DFT results

monoclinic C14H10O5 (space group C2/c, No. 15); r2SCAN+rVV10; effective electron mass in the b direction 2.9 m_0; electron effective mass along the c axis 4.1 m_0
monoclinic Tl3LaO6 (space group P21/m, No. 11); r²SCAN; effective mass mn* for electrons 14° away from [10−1] 0.17 m_0; effective electron mass in the b direction 0.20 m_0; effective mass mn* for electrons 14° away from [101] 0.23 m_0
monoclinic Y2NiAlO6 (space group P21/c, No. 14); r2SCAN+U; electron effective mass at 24° from c* 2.9 m_0; effective electron mass in the b direction 5.6 m_0; effective mass mn* for electrons 11° away from [10−1] 26 m_0
NaLi3NiTeO6 (space group C2); r2SCAN+U; conduction-band effective mass along the [101] axis 0.52 m_0; effective electron mass in the b direction 0.60 m_0; conduction-band effective mass along the [10−1] axis 0.68 m_0